Computed values

Calculations on TiCu2Sn (#139) (constrained to the TiPd2Sn lattice) with AM05 yield a density of states within about 0.2 eV of the Fermi energy of 0.859 states/eV per atom and a mean magnitude of the group velocity on the Fermi surface of 3.054 10⁵ m/s. Calculations on IrPdIn (#12) with AM05 yield a density of states within about 0.2 eV of the Fermi energy of 0.791 states/eV per atom. With r²SCAN+SOC, we obtain for TiRu2Pt2Al3 (P4mm) a density of states within about 0.2 eV of the Fermi energy of 0.277 states/eV per atom. With PBEsol, we obtain for Au3Al (#123) a density of states within about 0.2 eV of the Fermi energy of 0.332 states/eV per atom, an orientationally averaged unscreened plasma frequency of 7.990 eV, a bare in-plane plasma frequency ωp,ab of 8.010 eV, an ωp ∥ c of 7.949 eV, a direction-averaged ρλ of 8.786 10⁻¹⁶ Ω m² and a ρ0λ within the basal plane of 8.704 10⁻¹⁶ Ω m². With WC, we obtain for WNi2 (#191) a density of states within about 0.2 eV of the Fermi energy of 0.799 states/eV per atom and a mean magnitude of the group velocity on the Fermi surface of 4.137 10⁵ m/s. Calculations on HfGe (#63) with MS2 yield a density of states within about 0.2 eV of the Fermi energy of 0.294 states/eV per atom and a relative energy vs. the Fm-3m polymorph of -96.40 meV per atom. Calculations on MoGaB4 (#71) with r2SCAN yield a density of states within about 0.2 eV of the Fermi energy of 0.367 states/eV per atom, an orientationally averaged unscreened plasma frequency of 5.852 eV and a direction-averaged ρλ of 8.615 10⁻¹⁶ Ω m². Calculations on V2Al (#63) (ε_biax = +1% in the (010) plane) with AM05 yield a density of states within about 0.2 eV of the Fermi energy of 0.936 states/eV per atom. With rSCAN, we obtain for MnTiNbAu (#99) a density of states within about 0.2 eV of the Fermi energy of 0.700 states/eV per atom, a mean magnitude of the group velocity on the Fermi surface of 3.582 10⁵ m/s, a spin polarization near the Fermi level of -30.32 % and a maximum atom-resolved spin moment of 3.569 Bohr magnetons. With AM05, we obtain for W3Ru (#221) a density of states within about 0.2 eV of the Fermi energy of 0.932 states/eV per atom and a mean magnitude of the group velocity on the Fermi surface of 6.040 10⁵ m/s. Calculations on CrNi5 (#123) with PBEsol yield a density of states within about 0.2 eV of the Fermi energy of 1.529 states/eV per atom, a spin polarization near the Fermi level of -48.52 %, a VRH shear modulus G of 108.9 GPa, an E_Hill of 283.8 GPa, an elastic constant C11 of 427.0 GPa and an elastic constant C12 of 98.38 GPa. With HSE06, we obtain for MoRh3Al2 (#123) a density of states within about 0.2 eV of the Fermi energy of 0.188 states/eV per atom, a VRH shear modulus G of 146.1 GPa, an E_Hill of 366.3 GPa, an elastic constant C11 of 465.5 GPa, an elastic constant C12 of 118.1 GPa and an elastic constant C13 of 166.8 GPa. With PBEsol, we obtain for ordered W0.5Mo0.5Ge2 (#65) a density of states within about 0.2 eV of the Fermi energy of 0.263 states/eV per atom, an orientationally averaged unscreened plasma frequency of 2.708 eV and a direction-averaged ρλ of 32.11 10⁻¹⁶ Ω m². With r2SCAN, we obtain for ordered Hf0.5Ti1.5Ga (#164) a density of states within about 0.2 eV of the Fermi energy of 0.996 states/eV per atom. With TM, we obtain for Ir2TiAl4 (R-3m) a density of states within about 0.2 eV of the Fermi energy of 0.334 states/eV per atom. With PBEsol+U, we obtain for EuB2 (I4/mmm) (remark: not the ground state) a density of states within about 0.2 eV of the Fermi energy of 0.844 states/eV per atom, a mean magnitude of the group velocity on the Fermi surface of 3.290 10⁵ m/s, a spin polarization near the Fermi level of 30.08 % and a maximum atom-resolved spin moment of 6.222 Bohr magnetons. Calculations on Ti2Ru (#63) with PBEsol yield a density of states within about 0.2 eV of the Fermi energy of 0.795 states/eV per atom, a direction-averaged ρλ of 10.67 10⁻¹⁶ Ω m² and a relative energy vs. the P4/mmm polymorph of -28.27 meV per atom. Calculations on ScPd2ZnGa2 (#164) with r2SCAN yield a density of states within about 0.2 eV of the Fermi energy of 0.478 states/eV per atom. Calculations on VPd2Pt (#123) with HISS yield a density of states within about 0.2 eV of the Fermi energy of 0.392 states/eV per atom, a spin polarization near the Fermi level of 12.70 %, a VRH shear modulus G of 80.22 GPa, an E_Hill of 211.3 GPa, an elastic constant C11 of 254.1 GPa and an elastic constant C12 of 169.7 GPa. With r2SCAN, we obtain for CaY4 (I4/m) a density of states within about 0.2 eV of the Fermi energy of 1.848 states/eV per atom, an orientationally averaged unscreened plasma frequency of 2.900 eV, a bare in-plane plasma frequency ωp,ab of 2.644 eV, an ωp ∥ c of 3.353 eV, a direction-averaged ρλ of 14.72 10⁻¹⁶ Ω m² and a ρ0λ within the basal plane of 17.20 10⁻¹⁶ Ω m². With r2SCAN, we obtain for HfTaNb2N4 (#99) a density of states within about 0.2 eV of the Fermi energy of 0.407 states/eV per atom. Calculations on Be2Pb3S3Se2 (#166) with LDA yield a density of states within about 0.2 eV of the Fermi energy of 0.103 states/eV per atom. With WC, we obtain for CuPdP (#216) a density of states within about 0.2 eV of the Fermi energy of 0.504 states/eV per atom and a mean magnitude of the group velocity on the Fermi surface of 7.642 10⁵ m/s. With TM, we obtain for WRh2Al (#123) a density of states within about 0.2 eV of the Fermi energy of 0.301 states/eV per atom and a mean magnitude of the group velocity on the Fermi surface of 6.167 10⁵ m/s.